The band of the Mo-O stretch of O bonded to Mo and Ti (one mode per cell) at the reacting site after the step MoO2Cl2 → MoO2Cl* + Cl* on clean (101) surface of anatase TiO2 (slab model with a cell area of 1.2 nm²) was studied in r2SCAN+rVV10 (remark: such values missed their lab check in r2SCAN+rVV10; the product may have lower forms), where its ω_harm equals 881 cm^-1.